Formula & Symmetry & Functional & Remark & Formation energy referenced to the I-42m phases of Zn2SnSe4 and Zn2SnS4 [meV/atom] \\
\hline
monoclinic Zn2SnSeS3 & Cm & PBEsol+U & doubtful: it includes the strain energy of another functional's geometry & 2.873 \\